{"formula": "CoSnF6", "sg": "R-3", "case": "Mn substituting for Co, 1 out of 4", "xc": "r2SCAN", "substitution energy [eV]": -2.1}
{"formula": "KNaGdTaO5", "sg": "P4/nmm", "case": "F substituting for O (4-fold site), 1 in 20", "xc": "PBEsol", "substitution energy [eV]": 0.7}
{"formula": "Na2Pb2S3", "sg": "P-1", "case": "In substituting for Pb, 1 out of 10", "xc": "HSE06", "remark": "doubtful: it includes the strain energy of another functional's geometry", "substitution energy [eV]": 0.8}
{"formula": "ordered CuIn0.75Ga0.25O2", "sg": "P2/m", "case": "S substituting for O (site 3 of 4), 1 out of 16", "xc": "r2SCAN", "substitution energy [eV]": 2.6}
{"formula": "Ti3VO8", "sg": "P2/m", "case": "S substituting for O (site 4 of 4), 1 out of 32", "xc": "r2SCAN+D3(BJ)", "remark": "doubtful: it includes the strain energy of another functional's geometry", "substitution energy [eV]": 4.2}
{"formula": "Fe4Pt4Ni5", "sg": "P-1", "case": "Co substituting for Ni (next to 4 Fe and 8 Ni), 1 out of 10", "xc": "WC", "remark": "doubtful: it includes the strain energy of another functional's geometry", "substitution energy [eV]": 0.1}
{"formula": "In3N2P", "sg": "P1", "case": "O substituting for N (site 3 of 4), 1 out of 8", "xc": "MACE-MPA-0 (machine-learned potential)", "substitution energy [eV]": -2.7}
{"formula": "TaWSSe3", "sg": "P-3m1", "case": "P substituting for Se (site 2 of 3), 1 out of 18", "xc": "r2SCAN+D3(BJ)", "substitution energy [eV]": 1.5}
{"formula": "Y8Ge5Te", "sg": "I-4", "case": "Si substituting for Ge (site 1 of 2), 1 out of 10", "xc": "MS-PBEl", "remark": "doubtful: it includes the strain energy of another functional's geometry", "substitution energy [eV]": 0.4}
{"formula": "Sn6SiO8", "sg": "I-4m2", "case": "Se substituting for Sn, 1 out of 12", "xc": "r2SCAN", "substitution energy [eV]": 2.6}
{"formula": "CsLaTe2", "sg": "R-3m", "case": "P substituting for Te, 1 out of 14", "xc": "LDA", "remark": "doubtful: it includes the strain energy of another functional's geometry", "substitution energy [eV]": 2.3}
{"formula": "Pt2Cu3Al4", "sg": "P2/m", "case": "Co substituting for Cu (next to 5 Al, 2 Cu and 3 Pt), 1 out of 12", "xc": "HSE06", "substitution energy [eV]": 0.3}
{"formula": "ordered InGaS1.5Te1.5", "case": "Se substituting for S (site 1 of 3) in a sheet, 1 out of 6", "xc": "MACE-MPA-0 (machine-learned potential)", "substitution energy [eV]": 0.1}
{"formula": "ordered Hf0.5Zr1.5TaN3", "sg": "Cm", "case": "O substituting for N (next to 2 Hf, 2 Ta and 2 Zr), 1 out of 18", "xc": "PBEsol", "substitution energy [eV]": -1.1}
{"formula": "VNi", "sg": "Pnma", "case": "Ta substituting for V (10-fold site), 1 in 16", "xc": "HSE06", "substitution energy [eV]": -0.2}
{"formula": "Ti2AlC MAX phase", "case": "W substituting for Al, 1 out of 8", "xc": "optB86b-vdW", "remark": "doubtful: it includes the strain energy of another functional's geometry", "substitution energy [eV]": 2.5}